Computed values

| compound | symmetry | method | elastic constant C44 [GPa] | Poisson's ratio (Hill average) | longitudinal speed of sound in a polycrystal [km/s] | transverse speed of sound in a polycrystal [km/s] | elastic Debye temperature [K] |
|---|---|---|---|---|---|---|---|
| CuIn3P2Se2 | P-4m2 | PET-OMAD-S (machine-learned potential) | 34.75 | 0.320 | 4.269 | 2.198 | 251.5 |